monoclinic Ba2Al3GaSe8 (space group Pm, #6) was studied in N12, where its harmonic average of the effective mass of holes over crystal directions equals 0.848 m_e.